Computed values

Bi2 Cu1 O12 Se4 [P2$_1$/c] by r2SCAN shifted to the HSE06 gap -> onset of direct absorption at 1 per μm 3.91 eV, computed onset above band gap 0.05 eV, onset of direct absorption at 10 per μm 5.76 eV, direct absorption at 589 nm 0.00 per μm, efficiency of an ideal solar cell 0.5 μm thick by direct absorption 0.0 %
Ca$_2$Al(OH)$_6$Br·2H$_2$O [P-1] by r2SCAN+rVV10 shifted to the HSE06 gap -> onset of direct absorption at 1 per μm 6.12 eV, computed onset above band gap 0.14 eV, onset of direct absorption at 10 per μm 6.84 eV, direct absorption at 589 nm 0.00 per μm, efficiency of an ideal solar cell 0.5 μm thick by direct absorption 0.0 %